Within r2SCAN+rVV10, a free-standing (001) film of 6 cation layers cut from polar orthorhombic (Pca21) Hf0.5Zr0.5O2 (polar axis c, Hf and Zr in alternate planes, 1×2 cell, with 2 × (OH⁻ added on the positive face and H⁺ added on the negative face), doped with 2 Y for Hf and 1 O vacancy per 53 Å² cell, dopants in the middle layers) (remark: not checked against measurements; the doped film is only metastable; includes a lasting rearrangement of the host; sensitive to the arrangement of H; its sign can depend on which middle layer the dopants took) is found to have a change on doping in the vacuum-level step (polarization's positive face minus polarization's negative face) of -0.74 eV.

Within LDA on r2SCAN+rVV10 geometries, a slab model of the orthorhombic Pca21 HfO₂ (001) surface (free-standing, 6 cation layers) (polar axis c, 1×2 cell, with 2 × (OH⁻ added on the positive face and H⁺ added on the negative face), doped with 1 N for O and 1 F for O per 52 Å² cell, dopants in the outermost cation layer at the polarization's positive face) (remark: not checked against measurements; includes a lasting rearrangement of the host; sensitive to the arrangement of H) is found to have a change on doping in the vacuum-level step (polarization's positive face minus polarization's negative face) of -0.26 eV.

a slab model of the orthorhombic Pca21 HfO₂ (001) surface (free-standing, 6 cation layers) (polar axis c, 1×2 cell, with 2 × (OH⁻ added on the positive face and H⁺ added on the negative face), doped with 1 La for Hf and 1 interstitial H per 52 Å² cell, dopants in the middle layers) was studied in r2SCAN+rVV10 (remark: not checked against measurements; sensitive to the arrangement of H; its sign can depend on which middle layer the dopants took), where its change on doping in the vacuum-level step (polarization's positive face minus polarization's negative face) equals -1.16 eV.

Within LDA on r2SCAN+rVV10 geometries, a slab model of the orthorhombic Pca21 Hf₀.₅Zr₀.₅O₂ (001) surface (free-standing, 6 cation layers) (polar axis c, Hf and Zr in alternate planes, 1×2 cell, with 2 × (OH⁻ added on the positive face and H⁺ added on the negative face), doped with 2 La for Hf and 1 O vacancy per 53 Å² cell, dopants in the outermost cation layer at the polarization's positive face) (remark: not checked against measurements; includes a lasting rearrangement of the host; sensitive to the arrangement of H) is found to have a change on doping in the vacuum-level step (polarization's positive face minus polarization's negative face) of -0.35 eV.

Within PBEsol on r2SCAN+rVV10 geometries, a slab model of the orthorhombic Pca21 ZrO₂ (001) surface (free-standing, 6 cation layers) (polar axis [001], 1×2 slab with 2 OH⁻ added to the positively poled face and 2 H⁺ to the negatively poled face, 2 Zr replaced by Al and 1 O removed per 53 Å² cell, Al in the outermost cation layer of the negatively poled face) (remark: not checked against measurements; includes a lasting rearrangement of the host; sensitive to the arrangement of H) is found to have a change on doping in the vacuum-level step (polarization's positive face minus polarization's negative face) of -0.98 eV.

Within PBEsol on r2SCAN+rVV10 geometries, a slab model of the orthorhombic Pca21 HfO₂ (001) surface (free-standing, 6 cation layers) (polar axis [001], 1×2 slab with 2 OH⁻ added to the positively poled face and 2 H⁺ to the negatively poled face, 2 Hf replaced by Nd and 1 O removed per 52 Å² cell, Nd in the outermost cation layer of the negatively poled face) (remark: not checked against measurements; sensitive to the arrangement of H) is found to have a change on doping in the vacuum-level step (polarization's positive face minus polarization's negative face) of 0.29 eV.

a slab model of the orthorhombic Pca21 HfO₂ (001) surface (free-standing, 6 cation layers) (polar c axis, 1×2 cell, 2 OH⁻ on the P+ face and 2 H⁺ on the P− face, 2 Lu_Hf + 1 V_O per 52 Å² cell, Lu in the outermost cation layer of the P+ face) was studied in PBEsol on r2SCAN+rVV10 geometries (remark: not checked against measurements; includes a lasting rearrangement of the host; sensitive to the arrangement of H), where its change on doping in the vacuum-level step (polarization's positive face minus polarization's negative face) equals -0.11 eV.

a free-standing (001) film of 6 cation layers cut from polar orthorhombic (Pca21) HfO2 (polar axis c, 1×2 cell, with 2 × (OH⁻ added on the positive face and H⁺ added on the negative face), doped with 1 Ta for Hf and 1 N for O per 52 Å² cell, dopants in the outermost cation layer at the polarization's positive face) was studied in LDA on r2SCAN+rVV10 geometries (remark: not checked against measurements; includes a lasting rearrangement of the host; sensitive to the arrangement of H), where its change on doping in the vacuum-level step (polarization's positive face minus polarization's negative face) equals -0.55 eV.